First-principles data

1. WTl2O4 (I-42m, no. 121): rMGGAC mean electron mass 0.61 m_e